DFT results

cubic PtZr3 [Pm-3n], on the lattice of Ti3Pt
functional: HSE03
computed band gap: 0.00 eV

orthorhombic Ag2AuCd5 [Immm]
functional: HSE12s
computed band gap: 0.00 eV